Si vacancy near the interface of nitrided SiO2 on the polar faces of 4H-SiC, 1.3 Å into the 4H-SiC from interface 2, the C face, (000-1), of 4H-SiC against nitrided SiO2, at a site bonded to 2 C + 2 N by DFT-HSE06 (remark: one site in one model; a metastable level; the defect moves or rebonds away from this site; includes a wider rearrangement of the stack; not converged with the cell's size; this method missed its lab check) -> thermodynamic transition level ε(+2/+1) relative to the 4H-SiC valence band maximum 1.65 eV, E_CBM − ε(+2/+1) in 4H-SiC 1.48 eV, +2/+1 CTL referenced to the VBM of amorphous SiO2 3.94 eV, conduction band minimum of amorphous SiO2 minus the (+2/+1) charge transition level 3.54 eV, thermodynamic transition level ε(+1/0) relative to the 4H-SiC valence band maximum 1.53 eV, E_CBM − ε(+1/0) in 4H-SiC 1.61 eV